First-principles data

## MnPd8Ga2 (#12)
r²SCAN results
average Bader volume of Mn: 11.2 Å³
average Bader volume of Pd: 16.1 Å³
average Bader volume of Ga: 11.3 Å³